DFT results

formula  space group  method  result
CoYSr2O6  I4/mmm  r²SCAN+U  formation energy per atom -2.5 eV per atom
CuCd2V2O8  P-1  DFT (r2SCAN)  formation energy per atom -1.9 eV per atom
UB2O6  C2/c  r²SCAN+rVV10  elastic constant C44 6.4 GPa; elastic constant C55 7.8 GPa; elastic constant C66 94.1 GPa; elastic constant C15 -1.3 GPa; elastic constant C25 -5.4 GPa; elastic constant C35 2.6 GPa
Ag4Pd4Mg  I4/mmm  DFT (r2SCAN)  unscreened intraband plasma energy 6.37 eV; minimum unscreened plasma energy over polarizations 6.29 eV; plasmonic figure of merit −ε′/ε″ at 633 nm 0.46; solar absorptance of an opaque sample 34 %; VLT (10 nm film) 33 %; width of the photon-energy range with hyperbolic dispersion 0.00 eV
Ir2FeAl  P4/mmm  DFT (r2SCAN)  unscreened intraband plasma energy 4.77 eV; minimum unscreened plasma energy over polarizations 3.74 eV; ħω of the lowest plasmon 20.80 eV; solar absorptance of an opaque sample 48 %; VLT (10 nm film) 19 %; width of the photon-energy range with hyperbolic dispersion 0.00 eV
TlHo  Pm-3m  DFT (r2SCAN)  unscreened intraband plasma energy 4.63 eV; ħω of the lowest plasmon 11.20 eV; plasmonic figure of merit −ε′/ε″ at 633 nm 0.21; solar absorptance of an opaque sample 37 %; VLT (10 nm film) 18 %; mean ε2 over 800–2500 nm (interband only, no Drude term) 36
SnPd3Te  Pmmn  hybrid DFT (HSE06)  computed band gap including spin-orbit coupling 0.00 eV
BaK3Rb2Br6  C2/m  r²SCAN+rVV10  computed electronic band gap 0.0 eV
Sn3Mg4Ba  P4/mmm  DFT (r2SCAN)  ρλ product along the least favorable axis 167 ×10⁻¹⁶ Ω m²
Ni4Pt5  P1  DFT (r2SCAN)  elastic constant C11 350 GPa; elastic constant C12 151 GPa; elastic constant C13 164 GPa; elastic constant C22 363 GPa; elastic constant C23 167 GPa; elastic constant C33 328 GPa
C16H8Ag2F6N2O4  C2/c  r²SCAN+rVV10  formation energy per atom -0.5 eV per atom
Rh3NiAs2  Ibam  DFT (r2SCAN)  Ni 3d electron count per atom (filled states) 8.9; centre of gravity of the occupied Ni 3d states with respect to the Fermi energy -2.00 eV; Rh 4d electron count per atom (filled states) 8.3; centre of gravity of the occupied Rh 4d states with respect to the Fermi energy -2.51 eV; As 4s electron count per atom (filled states) 1.5; centre of gravity of the occupied As 4s states with respect to the Fermi energy -12.63 eV